Simulation summary

Q: What does rev-vdW-DF2 give for an ordered monolayer of the amine C6H7N (R-NH2 → RNH2*, R = phenyl) on pristine AlN(10-10) (surface density 4.32 molecules per nm², 2 in each cell) (remark: not checked against measurements; protons moved, so the layer isn't quite the equation's product)?
A: The reaction energy per molecule relative to the uncoated surface and gas-phase molecules (negative = favorable) is -2.86 eV and the reaction energy per unit area relative to the uncoated surface and gas-phase molecules (negative = favorable) is -12.4 eV/nm².

Q: What does r2SCAN+rVV10//rev-vdW-DF2 give for adsorbed CH$_3$CH(CH$_3$)CH$_3$ on Al-terminated Ni$_2$Al$_3$(10-11) (remark: the same calculation in rev-vdW-DF2 missed its lab check)?
A: The adsorption energy E$_{ads}$ (negative = bound) is -0.40 eV and the energy of formation from CH$_4$(g) and H$_2$(g) is 1.76 eV.

Q: What does HSE06 on r2SCAN geometries give for MgZnO2 (Pmc21) with Nb on 6.25% of the Zn sites (1.3×10²¹ cm⁻³) (ordered alloy, periodic array of neutral dopants, at the undoped r2SCAN lattice, no spin-orbit coupling) (remark: this method missed its lab check)?
A: The calculated Δ(E$_C$ − E$_V$) of the pristine host with the same density n of jellium-compensated electrons is -0.164 eV, the optical band gap widening (undoped host, same electron concentration, jellium background) is 0.994 eV, the electron effective mass from the plasma frequency (undoped host in jellium, same n) is 0.473 m0 and the bare free-carrier plasmon energy of the impurity-free host with the same number of added electrons in jellium is 1.96 eV.

Q: What does r2SCAN+rVV10 give for a C atom (in C5H9O2; bonded to 2 C and O) of reacted acetylacetone (enol) (turned into C5H9O2 (with H from the slab, on Si)) on α-cristobalite SiO$_2$(101) with 4.9 Si-H groups per nm² (adsorption density 0.61 nm⁻²) (remark: other products may be lower)?
A: The shortest C–C bond length is 1.34 Å, the longest C–C bond length is 1.49 Å, the d_C-O is 1.36 Å and the vertical position with respect to the top non-H surface atom prior to adsorption is 3.3 Å.